We ran PBE+D3(BJ) on CsLuS2O8 (C2/m) (+1% biaxial strain in the (100) plane) and found that its volume is 19 Å³/atom.